Calculations on a (110) slab of L10 iron platinum (7.6 Å slab) with DFT-LDA (remark: doubtful: it includes the strain energy of another functional's geometry) yield a surface energy of 2.82 J/m².
With GGA-PBE, we obtain for PtSiS [P213] a volume of 16.6 Å³ per atom.
Calculations on a neutral selenium vacancy defect in ordered MoSSe0.5Te0.5 [P3m1, #156] (simulation box of 24 atoms) with PBE0 (remark: doubtful) yield a net spin moment of the cell of 0.500 μB and a largest spin moment on one atom of 0.222 μB.
Calculations on antimony at the germanium position in ordered Si0.5Ge0.25Sn0.25 [R3m, #160] (-2.4% equibiaxial strain parallel to (0001), Sb doping level 25%) with SCAN yield a density of states within about 0.4 eV of the Fermi level of 0.160 states/eV per atom.
Calculations on sulfur at the chlorine position (site 4 of 8) in ordered Mg0.25Zn0.75Cl2 [P1, #1] (1-in-16 replacement) with GGA-PBEsol yield a net spin moment of the cell of 0.999 μB and a largest spin moment on one atom of 0.507 μB.
Calculations on the (100) surface of InGa4As5 [Imm2] (4.1 Å film) with HSEsol yield an electron affinity of 3.52 eV.
With DFT-LDA, we obtain for FeCoNi [Imm2] an energy of formation of 0.03 eV per atom.
Calculations on V2InB2 [Cmmm, #65] with DFT-LDA yield a calculated band gap of 0.00 eV.
With PET-OMat-S (machine-learned potential), we obtain for the (11-20) surface of CoPt [R-3m] (8.0 Å film) a surface energy of 2.19 J/m².
Calculations on ZrVCo2Si2 [Pmn21, #31] with MACE-MPA-0 (machine-learned potential) yield a bulk modulus of 184 GPa.
Calculations on a (001) slab of Ni2CuSn [Cmcm, #63] (6.5 Å slab) with GGA-PBE yield a density of states within about 0.2 eV of the Fermi level of 0.611 states/eV per atom.
With GGA-PBE, we obtain for a (11-20) slab of MoRu [P-6m2, #187] (4.2 Å slab) a surface energy of 2.60 J/m².
Calculations on ordered Sn0.5Ge0.25Si0.25 [P-4m2, #115] with GFN1-xTB (tight binding) yield an elastic constant C44 of 20.28 GPa, a Poisson's ratio (Hill average) of 0.377 and a Vickers hardness (empirical estimate) of 2.674 GPa.
Calculations on ordered In0.5Ga0.5S0.25Se0.75 [P3m1, #156] with PBE+D3(BJ) yield a lattice constant a of 3.849 Å and a lattice constant c of 16.27 Å.
With PET-OMat-S (machine-learned potential), we obtain for La4Mn7CoGe4 [R3m] an energy of formation of -0.20 eV per atom.
When MgTe (P63mc) is measured, the formation enthalpy is -209.2 kJ/mol, or -1.084 eV/atom (wurtzite, 298 K). Calculations on wurtzite magnesium telluride with PBE+D3 (remark: doubtful: it includes the strain energy of another functional's geometry) yield an energy of formation of -0.87 eV per atom.